* BaSiB$_2$O$_6$ in R-3, no. 148, temperature: 300: Boltzmann equation in PET-MAD, on a structure that the potential relaxed and DFT didn't direction-averaged lattice thermal conductivity at 300 K from the phonon BTE with a machine-learning interatomic potential 5.06 W/m-K, phonon thermal conductivity in the direction of highest conductivity at 300 K from Boltzmann transport calculations with an ML potential 6.45 W/m-K, LTC in the most thermally resistive direction at 300 K from the phonon Boltzmann equation with MLIP force constants 2.30 W/m-K, anisotropy factor κ$_{lat}$(max)/κ$_{lat}$(min) at T = 300 K from the BTE with MLIP force constants 2.80, mean lattice contribution to the thermal conductivity at 300 K with all elements monoisotopic (Boltzmann equation, machine-learnt potential) 5.12 W/m-K, average phonon broadening relative to mode frequency at 300 K from the BTE with a machine-learning force field 2.2 %